{"formula": "bare Co(0001) surface", "case": "reaction Ru(tmm)(CO)3 → C7H5O3Ru* + H* (by C-H scission; Ru(tmm)(CO)3 = tricarbonyl(trimethylenemethane)ruthenium) at a full inhibitor layer of aniline (bound by aniline → C6H6N* + ½ H2; 2.0 per nm²), less one molecule per cell,, 1.47 nm² supercell", "xc": "rev-vdW-DF2//r2SCAN+rVV10", "remark": "not checked against measurements; other bonds change too; the inhibitors move aside, over an unknown barrier; the top may be a constrained point on the way into the layer", "TS energy relative to separated reactants [eV]": 0.04, "shift of the transition-state energy by the inhibitor, inhibited less uninhibited surface, each at its best site [eV]": 2.23}
{"formula": "amorphous HfO2 with 6.7 OH per nm²", "case": "reaction O-H* + Ru(EtCp)2 → O-Ru(EtCp)* + EtCpH (Ru(EtCp)2 = bis(ethylcyclopentadienyl)ruthenium) at a full inhibitor layer of trimethoxy(propyl)silane (bound by Si(nPr)(OMe)3 + H* → SiC5H13O2* + CH4O; 2.5 per nm²), 1.19 nm² cell", "xc": "rev-vdW-DF2//r2SCAN+rVV10", "remark": "not checked against measurements; from a constrained structure, not a true saddle; one patch of a glass that a learned potential made", "TS energy relative to separated reactants [eV]": 4.01, "ΔE‡ (from the adsorbed state) [eV]": 4.65, "shift of the transition-state energy by the inhibitor, inhibited less uninhibited surface, each at its best site [eV]": 3.20}
{"formula": "amorphous Si3N4 surface with 4.3 NH2 nm⁻² and 4.3 NH nm⁻²", "case": "reaction [C2H3O2]* + MoO2Br2 → Br* + [C2H3O2]MoO2Br at a full inhibitor layer of acetic acid (bound by AcOH + NH2* → C2H3O2* + NH3; 4.3 per nm²), 1.16 nm² supercell", "xc": "HSE06-D3(BJ)//r2SCAN+rVV10", "remark": "not checked against measurements; from a constrained structure, not a true saddle; its edge-sharing tetrahedra may be unusually reactive; one patch of a glass that a learned potential made; the slab has a lower form", "TS energy relative to separated reactants [eV]": 1.31, "ΔE‡ (from the adsorbed state) [eV]": 2.46}
{"formula": "non-crystalline SiO2 with 4.1 surface OH groups per square nanometer", "case": "reaction Mo(CO)6 → Mo(CO)5* + CO at a full inhibitor layer of acetic acid (bound by AcOH + OH* → C2H3O2* + H2O; 3.4 per nm²), less one molecule per cell,, 1.45 nm² supercell", "xc": "ωB97M-V//r2SCAN+rVV10", "remark": "not checked against measurements; one patch of a glass that a learned potential made; the slab has a lower form", "TS energy relative to separated reactants [eV]": 0.57, "ΔE‡ (from the adsorbed state) [eV]": 1.25, "shift of the transition-state energy by the inhibitor, inhibited less uninhibited surface, each at its best site [eV]": 0.36, "reaction energy with the products still adsorbed, referenced to the separated reactants [eV]": 0.21, "reaction energy from the separated reactants to the separated products [eV]": 0.42}
{"formula": "hydroxylated (-111) surface of monoclinic ZrO2, with 4.5 bridging OH groups per nm²", "case": "reaction [C4H8O]H* + MoO2Cl2 → [C4H8O]MoO2Cl* + HCl at a full inhibitor layer of butanal (bound by butanal + H* → C4H9O*; 3.0 per nm²), 1.33 nm² supercell", "xc": "optB88-vdW//r2SCAN+rVV10", "remark": "not checked against measurements", "TS energy relative to separated reactants [eV]": -1.03, "ΔE‡ (from the adsorbed state) [eV]": 0.27, "reaction energy with the products still adsorbed, referenced to the separated reactants [eV]": -1.64, "reaction energy from the separated reactants to the separated products [eV]": -1.23}
{"formula": "bare Ru(0001)", "case": "reaction Ru(C6H6)(chd) → Ru(chd)* + C6H6* (Ru(C6H6)(chd) = (benzene)(1,3-cyclohexadiene)ruthenium) at a full inhibitor layer of butanethiol (bound by BuSH → C4H9S* + ½ H2; 5.7 per nm²), less one molecule per cell,, 1.57 nm² cell", "xc": "r2SCAN+rVV10", "remark": "not checked against measurements; a structure isn't fully relaxed; from a constrained structure, not a true saddle; the true top may be higher", "TS energy relative to separated reactants [eV]": 1.36, "ΔE‡ (from the adsorbed state) [eV]": 2.01, "shift of the transition-state energy by the inhibitor, inhibited less uninhibited surface, each at its best site [eV]": 4.45}
{"formula": "amorphous Si28B24N54C8H10 cell representing SiBCN with 8 at.% H", "case": "reaction B-N + H2 → B-H + H-N of one molecule with one B-N bond, representative site, bond length 1.49 Å, first shell of attacked B: 2 N + 1 C, first shell of leaving N: 1 B + 2 Si at 104° and 129° to the bond", "xc": "PBE0-D3(BJ) on r2SCAN+rVV10 geometries", "remark": "barely checked against measurements; the glass is a bond-switching model; other bonds change too; this glass's gap and easiest reactions may be those of defects; probably about 0.2 eV too low, to judge by coupled cluster on molecules", "ETS (vs. free gas + empty glass) [eV]": 1.68, "transition-state energy above the molecule's lowest state beside the bond [eV]": 1.86}
{"formula": "bare W(110) surface", "case": "reaction HfCp(NMe2)3 → C11H22HfN3* + H* (by C-H scission; HfCp(NMe2)3 = (cyclopentadienyl)tris(dimethylamido)hafnium) at a full inhibitor layer of benzaldehyde (bound by benzaldehyde → C7H5O* + ½ H2; 2.0 per nm²), less one molecule per cell,, 1.48 nm² supercell", "xc": "optB88-vdW//r2SCAN+rVV10", "remark": "not checked against measurements; an unconfirmed saddle", "TS energy relative to separated reactants [eV]": -1.53, "ΔE‡ (from the adsorbed state) [eV]": 0.43, "shift of the transition-state energy by the inhibitor, inhibited less uninhibited surface, each at its best site [eV]": 0.99}
{"formula": "bare Cu(111)", "case": "reaction [C2H5S]* + Hf(NMe2)4 → NMe2* + [C2H5S]Hf(NMe2)3 (Hf(NMe2)4 = tetrakis(dimethylamido)hafnium) at a full inhibitor layer of ethanethiol (bound by EtSH → C2H5S* + ½ H2; 6.1 per nm²), less one molecule per cell,, 1.48 nm² cell", "xc": "r2SCAN+rVV10", "remark": "not checked against measurements; from a constrained structure, not a true saddle", "TS energy relative to separated reactants [eV]": 1.05, "ΔE‡ (from the adsorbed state) [eV]": 1.83}
{"formula": "Cu2O(100) with 5.6 bridging OH per nm² (a model of copper's native oxide)", "case": "reaction O-H* + MoCl5 → O-MoCl4* + HCl at a full inhibitor layer of aniline (bound by aniline + OH* → C6H6N* + H2O; 4.2 per nm²), 1.43 nm² cell", "xc": "HSE06-D3(BJ)//r2SCAN+rVV10", "remark": "not checked against measurements", "TS energy relative to separated reactants [eV]": 1.53, "shift of the transition-state energy by the inhibitor, inhibited less uninhibited surface, each at its best site [eV]": 3.54, "reaction energy with the products still adsorbed, referenced to the separated reactants [eV]": -0.18, "reaction energy from the separated reactants to the separated products [eV]": 0.14}
{"formula": "vitreous Si2N2O", "case": "reaction Si-O + HCl → Si-Cl + H-O of one molecule with one Si-O bond, arithmetic mean across 2 typical bonds", "xc": "r2SCAN on r2SCAN+rVV10 geometries", "remark": "barely checked against measurements; a learned potential made the glass; probably about 0.2 eV too low, to judge by coupled cluster on molecules; many such bonds gave no path; the molecule may have easier ways to react; at some sites the attacked bond doesn't fully break", "ETS (vs. free gas + empty glass) [eV]": 3.46, "transition-state energy above the molecule's lowest state beside the bond [eV]": 2.12}
{"formula": "amorphous Sc2O3", "case": "reaction Sc-O + H2O → Sc-OH + H-O of one molecule with one Sc-O bond, lowest found in a search over such bonds", "xc": "r2SCAN on r2SCAN+rVV10 geometries", "remark": "barely checked against measurements; a learned potential made the glass; probably about 0.2 eV too low, to judge by coupled cluster on molecules; the search is unsure in glasses with a metal; the molecule may have easier ways to react; the attacked bond doesn't fully break", "ETS (vs. free gas + empty glass) [eV]": 0.11}